Calculated properties

* TaVO3F4 in No. 156: HSE06 calculated lowest direct bandgap 4.58 eV
* K4LiBi11Fe12O38 in F-43m: r²SCAN+rVV10 bulk modulus B 96 GPa
* Mn3Fe9O16 in No. 11: r²SCAN+U average volume per atom 11 Å3/atom
* ThCu5Sb2 in P21/m, no spin: r²SCAN+rVV10 average volume per atom 18 Å3/atom
* Sr2Sc2Se5 in No. 2: r²SCAN magnetization M 0.0 μ_B/atom
* Zr5FeAu2 in No. 166: r²SCAN calculated bandgap 0.0 eV
* Ba2Cu2Se3 in No. 55: r²SCAN magnetization M 0.0 μ_B/atom
* Ta2ON2 in No. 63: r²SCAN theoretical density 11.50 g/cc, E_compound − E_competing phases 193 meV atom⁻¹, energy of cohesion 7.32 eV/atom, DOS at EF 0.18 per eV per atom